Computed values

With HSE06 on r2SCAN geometries, we obtain for an O atom (bonded to 1 In, 1 Ga and 1 Zn; 3.94 Å from the defect) at interstitial H (charge -1; as a hydroxyl; nearest metals Zn at 2.3 Å, Ga at 2.3 Å, In at 2.5 Å, Ga at 2.8 Å and In at 2.8 Å) in a-InGaZnO4 model prepared by cooling at 3 K/ps (remark: such values missed their lab check; a learned potential made the glass; it may ionize in a larger cell; metals trap two of the electrons, and in HSE06 such forms are almost never as stable as charge +1) a quadrupole coupling C_Q of ¹⁷O of -4.37 MHz.